When MnFe5 in P6/mmm is calculated with r2SCAN (remark: doubtful: it includes the strain energy of another functional's geometry), the ΔE_mix vs. P6/mmm Fe and P6/mmm Mn is 323.2 meV/atom.